r²SCAN predicts that intermetallic TiNiRh2 (P4/mmm, No. 123) has a NN Ni–Rh separation of 2.62 angstrom and a NN Ti–Rh separation of 2.62 angstrom. r²SCAN gives Ca2Ag4InSn3 (P-4m2) a NN Ag–Sn separation of 2.67 angstrom, a NN Ag–In separation of 2.83 angstrom and a NN Ca–Sn separation of 3.38 angstrom.